[r²SCAN + Boltzmann transport with a constant mean free path] D0a Cu3Al, at the r2SCAN equilibrium geometry, lattice constants ordered a < c < b (remark: this method missed its lab check): apparent carrier density from the size of the mean Hall coefficient at 295 K = 13.0 ×10²² cm⁻³, Hall mobility at 295 K per nm of mean free path = 0.626 cm²/(V s)
[HSE06 + Boltzmann transport with a constant mean free path] HfNiGa in P-62m, crystal structure from r2SCAN (remark: the same calculation in r2SCAN missed its lab check; may not be converged; so anisotropic that a polycrystal's value can lie far from the mean; numerically unsure, as it hardly conducts in one direction): apparent carrier density from the size of the mean Hall coefficient at 295 K = 2.31 ×10²² cm⁻³
[HSE06 + Boltzmann transport with a constant mean free path] Sc2Rh5GaB2 in P4/mbm, crystal structure from r2SCAN (remark: the same calculation in r2SCAN missed its lab check; so anisotropic that a polycrystal's value can lie far from the mean): apparent carrier density from the size of the mean Hall coefficient at 295 K = 0.495 ×10²² cm⁻³, Hall mobility at 295 K per nm of mean free path = 4.01 cm²/(V s)
[PBEsol + Boltzmann transport with a constant mean free path] rock-salt HfN in Fm-3m, r2SCAN structure (remark: the same calculation in r2SCAN missed its lab check): apparent carrier density from the size of the mean Hall coefficient at 295 K = 5.25 ×10²² cm⁻³, Hall mobility at 295 K per nm of mean free path = 1.81 cm²/(V s)
[r²SCAN + spin-orbit coupling + Boltzmann transport with a constant mean free path] D1a WNi4, crystal structure from r2SCAN (remark: the same calculation in r2SCAN missed its lab check): apparent carrier density from the size of the mean Hall coefficient at 295 K = 4.82 ×10²² cm⁻³, Hall mobility at 295 K per nm of mean free path = 1.03 cm²/(V s)
[HSE06 + Boltzmann transport with a constant mean free path] B33 HfNi in Cmcm, r2SCAN structure, axes a < c < b (remark: the same calculation in r2SCAN missed its lab check): apparent carrier density from the size of the mean Hall coefficient at 295 K = 13.3 ×10²² cm⁻³, Hall mobility at 295 K per nm of mean free path = 0.312 cm²/(V s)
[r²SCAN + spin-orbit coupling + Boltzmann transport with a constant mean free path] NiZnSb in F-43m, crystal structure from r2SCAN (remark: the same calculation in r2SCAN missed its lab check): apparent carrier density from the size of the mean Hall coefficient at 295 K = 3.20 ×10²² cm⁻³, Hall mobility at 295 K per nm of mean free path = 1.95 cm²/(V s)
[HSE06 + Boltzmann transport with a constant mean free path] Pd5TlAs in P4/mmm, crystal structure from r2SCAN (remark: the same calculation in r2SCAN missed its lab check): apparent carrier density from the size of the mean Hall coefficient at 295 K = 8.76 ×10²² cm⁻³, Hall mobility at 295 K per nm of mean free path = 0.199 cm²/(V s)
[LAK + Boltzmann transport with a constant mean free path] YCu2Sn2 in P4/nmm, r2SCAN structure (remark: the same calculation in r2SCAN missed its lab check): apparent carrier density from the size of the mean Hall coefficient at 295 K = 2.20 ×10²² cm⁻³, Hall mobility at 295 K per nm of mean free path = 1.74 cm²/(V s)
[LAK + Boltzmann transport with a constant mean free path] CsGa7 in R-3m, r2SCAN structure (remark: the same calculation in r2SCAN missed its lab check; so anisotropic that a polycrystal's value can lie far from the mean): apparent carrier density from the size of the mean Hall coefficient at 295 K = 0.0972 ×10²² cm⁻³, Hall mobility at 295 K per nm of mean free path = 11.7 cm²/(V s)
[r²SCAN + Boltzmann transport with a constant mean free path] SrPtAs in P63/mmc, crystal structure from r2SCAN (remark: this method missed its lab check; so anisotropic that a polycrystal's value can lie far from the mean): apparent carrier density from the size of the mean Hall coefficient at 295 K = 1.21 ×10²² cm⁻³, Hall mobility at 295 K per nm of mean free path = 3.41 cm²/(V s)
[HSE06 + Boltzmann transport with a constant mean free path] HfIrSn in P-62m, crystal structure from r2SCAN (remark: the same calculation in r2SCAN missed its lab check; so anisotropic that a polycrystal's value can lie far from the mean; numerically unsure, as it hardly conducts in one direction): apparent carrier density from the size of the mean Hall coefficient at 295 K = 0.138 ×10²² cm⁻³
[PBEsol + Boltzmann transport with a constant mean free path] HfVP in Pnma, r2SCAN cell and atomic positions, with c > a > b (remark: the same calculation in r2SCAN missed its lab check): apparent carrier density from the size of the mean Hall coefficient at 295 K = 5.72 ×10²² cm⁻³, Hall mobility at 295 K per nm of mean free path = 0.557 cm²/(V s)
[HSE06 + Boltzmann transport with a constant mean free path] rhombohedral nickel subselenide in R32, crystal structure from r2SCAN (remark: the same calculation in r2SCAN missed its lab check): apparent carrier density from the size of the mean Hall coefficient at 295 K = 4.10 ×10²² cm⁻³, Hall mobility at 295 K per nm of mean free path = 0.944 cm²/(V s)
[LAK + Boltzmann transport with a constant mean free path] CrB-type tantalum monoboride, after r2SCAN structural relaxation, unit cell with c < a < b (remark: the same calculation in r2SCAN missed its lab check): apparent carrier density from the size of the mean Hall coefficient at 295 K = 0.966 ×10²² cm⁻³, Hall mobility at 295 K per nm of mean free path = 4.39 cm²/(V s)
[r²SCAN + Boltzmann transport with a constant mean free path] K3Au5Tl in Imma, at the r2SCAN equilibrium geometry, lattice constants ordered a < c < b (remark: this method missed its lab check): apparent carrier density from the size of the mean Hall coefficient at 295 K = 0.667 ×10²² cm⁻³, Hall mobility at 295 K per nm of mean free path = 2.39 cm²/(V s)
[r²SCAN + spin-orbit coupling + Boltzmann transport with a constant mean free path] KNb4O5F in P4/mmm, crystal structure from r2SCAN (remark: the same calculation in r2SCAN missed its lab check; so anisotropic that a polycrystal's value can lie far from the mean): apparent carrier density from the size of the mean Hall coefficient at 295 K = 1.46 ×10²² cm⁻³, Hall mobility at 295 K per nm of mean free path = 1.22 cm²/(V s)
[r²SCAN + Boltzmann transport with a constant mean free path] TlSr2CaCu2O7 in P4/mmm, r2SCAN structure (remark: this method missed its lab check; so anisotropic that a polycrystal's value can lie far from the mean): apparent carrier density from the size of the mean Hall coefficient at 295 K = 0.757 ×10²² cm⁻³, Hall mobility at 295 K per nm of mean free path = 2.17 cm²/(V s)
[PBEsol + Boltzmann transport with a constant mean free path] HfBe5 in P6/mmm, r2SCAN structure (remark: the same calculation in r2SCAN missed its lab check): apparent carrier density from the size of the mean Hall coefficient at 295 K = 1.03 ×10²² cm⁻³, Hall mobility at 295 K per nm of mean free path = 3.27 cm²/(V s)
[HSE06 + Boltzmann transport with a constant mean free path] Pt5CdAs in P4/mmm, r2SCAN structure (remark: the same calculation in r2SCAN missed its lab check): apparent carrier density from the size of the mean Hall coefficient at 295 K = 1.32 ×10²² cm⁻³, Hall mobility at 295 K per nm of mean free path = 2.90 cm²/(V s)
[r²SCAN + spin-orbit coupling + Boltzmann transport with a constant mean free path] YGaI in P-3m1, crystal structure from r2SCAN (remark: the same calculation in r2SCAN missed its lab check; without dispersion, so weakly bound layers or chains may lie too far apart; so anisotropic that a polycrystal's value can lie far from the mean): apparent carrier density from the size of the mean Hall coefficient at 295 K = 0.453 ×10²² cm⁻³, Hall mobility at 295 K per nm of mean free path = 1.30 cm²/(V s)
[PBEsol + Boltzmann transport with a constant mean free path] ZrIr in Cmcm, at the r2SCAN equilibrium geometry, lattice constants ordered a < c < b (remark: the same calculation in r2SCAN missed its lab check; so anisotropic that a polycrystal's value can lie far from the mean): apparent carrier density from the size of the mean Hall coefficient at 295 K = 1.37 ×10²² cm⁻³, Hall mobility at 295 K per nm of mean free path = 2.68 cm²/(V s)
[HSE06 + Boltzmann transport with a constant mean free path] LiCu2P2 in I4/mmm, r2SCAN structure (remark: the same calculation in r2SCAN missed its lab check): apparent carrier density from the size of the mean Hall coefficient at 295 K = 2.70 ×10²² cm⁻³, Hall mobility at 295 K per nm of mean free path = 1.34 cm²/(V s)
[HSE06 + Boltzmann transport with a constant mean free path] fluorite-type gold dialuminide, crystal structure from r2SCAN (remark: the same calculation in r2SCAN missed its lab check): apparent carrier density from the size of the mean Hall coefficient at 295 K = 3.23 ×10²² cm⁻³, Hall mobility at 295 K per nm of mean free path = 1.91 cm²/(V s)